Calculated properties

## Zr₂Ir₂Cu [#15]
r2SCAN results
formation enthalpy: -0.66 eV/atom

## GaB4N3P2 [R3m]
SCAN results
remark: doubtful: it includes the strain energy of another functional's geometry
formation enthalpy: -0.42 eV/atom

## Ba₅Mg [#123]
LDA results
remark: doubtful: it includes the strain energy of another functional's geometry
formation enthalpy: 0.05 eV/atom

## ZrRuCoGa [F-43m]
RPA@r2SCAN results
formation enthalpy: -0.53 eV/atom

## Mg₂Cd₂ZnS₅ [#1], P1 ordered phase, 60% dissimilar pairs
PET-OMAD-S+D3(BJ) (machine-learned potential) results
formation enthalpy: -1.03 eV/atom

## Nb₅CrC₃N₃ [#156]
PBEsol results
formation enthalpy: -0.71 eV/atom

## NbMoTe₄ [#164]
r2SCAN+rVV10 results
formation enthalpy: -0.40 eV/atom

## SrAu₄Bi₄ [#87]
HSE06 results
remark: doubtful: it includes the strain energy of another functional's geometry
formation enthalpy: -0.24 eV/atom

## Y2Ag2ZrTiS8 [C2/m]
r2SCAN results
formation enthalpy: -1.61 eV/atom

## Li₂MgI₄ [#2]
PET-MAD-S 1.6 (machine-learned potential) results
formation enthalpy: -1.43 eV/atom

## HfWSi2C4 [P3m1], P3m1 order with 30% unlike pairs
PBEsol results
formation enthalpy: 0.14 eV/atom

## Mn₂FePdNi₂ [#156]
r2SCAN results
formation enthalpy: -0.10 eV/atom